binary-encounter-Bethe (BEB) theory on G0W0 levels//ωB97X-D3(BJ) predicts that gaseous MoCl4(NMe2) (name: tetrachloro(dimethylamido)molybdenum) (remark: not checked against measurements) has a Maxwellian EII rate coefficient at kT_e = 2 eV of 6.9e-16 m³/s, a Maxwellian EII rate coefficient at kT_e = 3 eV of 5.9e-15 m³/s, a Maxwellian EII rate coefficient at kT_e = 5 eV of 3.9e-14 m³/s and a Maxwellian EII rate coefficient at kT_e = 10 eV of 2e-13 m³/s.
PBE0-D3(BJ)/SMD//B3LYP-D4 with no outer waters predicts that the aqueous conversion of [TaO(C9H6NO)(OH)3]⁻ (distorted octahedral, singlet, ligand bound by 1 phenolic O and 1 ring N) to [Ta(C9H6NO)(OH)5]⁻ (octahedral, singlet, ligand bound by 1 phenolic O) (balanced by liquid water; ligand, in any protonation state: 8-hydroxyquinolinate) (remark: not checked against measurements) has a standard Gibbs energy change at 25 °C of 34.7 kJ mol⁻¹.
DFT (PBEsol) predicts that the band of the Mo-O stretch of O bonded to two Co and Mo (one mode per cell) at the reacting site after the step MoO2Cl2 → MoO2Cl* + Cl* on pristine Co(0001) (0.8 nm² cell) (remark: not checked against measurements; the product may have lower forms) has a per-cell infrared absorption intensity for light polarized normal to the surface of 0.1 km/mol.
DD-PBE0 on HSE06 geometries predicts that Ga-site vanadium in beta-Ga2O3 (charge +1, spin 1/2, on the Ga site with 6 O at a mean 2.00 Å, about Cs symmetry) has a total spin-up minus spin-down population of the Ga atoms of 0.02 electrons, a total spin-up minus spin-down population of the O atoms of -0.01 electrons and a total spin-up minus spin-down population of the V atoms of 0.99 electrons.
DFT (r2SCAN) gives the (001) facet of CuAu in P4/mmm, #123 (L10 structure, 17.9 Å slab, relaxed in the 1×1 cell, cut between atomic planes 1.79 Å apart, with Cu outermost on one side and Au on the other, on the side cut with Au outermost, for the Cu atom 1.75 Å below the outermost atom) a vertical shift from the bulk lattice site (positive towards the vacuum) of 0.02 Å, an in-plane displacement from the bulk position of 0.00 Å, a q_Bader of 0.38 e and a minimum Cu-Au distance of 2.667 Å.
hybrid DFT (HSE06) gives B-site vanadium in c-BN (charge +1, spin 1/2, about D2d symmetry, nucleus: B with 4 N at 1.54 to 1.57 Å, 2.62 Å from the atom with the most spin, mean of 4 alike) (remark: in a test radical the isotropic part was over 25% off the all-electron value) a ¹¹B Fermi contact term A_iso of -0.07 MHz and an axial part b of the boron-11 hyperfine tensor (where A∥ = a + 2b) of 1.30 MHz.
r2SCAN+rVV10 predicts that a Se vacancy with added 2 H near the interface of amorphous Al2O3 on monolayer WSe2 (1.6 Å into the monolayer WSe2 from interface 1) (remark: one site in one model; includes a wider rearrangement of the stack; not checked against measurements) has a binding energy of 2 H relative to free atoms (positive = bound), in charge state 0 before and after of 5.32 eV, a binding energy of 2 H relative to free atoms (positive = bound), in charge state -1 before and after of 5.28 eV, a binding energy of 2 H relative to free atoms (positive = bound), in charge state -2 before and after of 5.86 eV, a binding energy (positive if bound) relative to 2 free H atoms (Fermi level at the VBM of monolayer WSe2) of 6.35 eV, a binding energy (positive if bound) relative to 2 free H atoms (Fermi level at mid-gap of monolayer WSe2) of 5.41 eV and a binding energy (positive if bound) relative to 2 free H atoms (Fermi level at the CBM of monolayer WSe2) of 5.60 eV.
harmonic transition-state theory on optB88-vdW//rev-vdW-DF2 predicts that SiI2OCH(CH3)2* dissociation into CH3CH(CH3)O* and SiI2* on the Si/Ti-terminated Ti5Si3(0001) surface (remark: the same calculation in rev-vdW-DF2 missed its lab check on barriers; the program warned about an electronic state; the saddle has no imaginary mode on a rigid slab) has a log10 k_fwd (s⁻¹) at 200 °C of 3.0, a log10 k_fwd (s⁻¹) at 300 °C of 4.8, a log10 k_fwd (s⁻¹) at 400 °C of 6.0 and a log10 of the site-normalized backward rate constant in s⁻¹ at unit coverages, 300 °C of -5.5.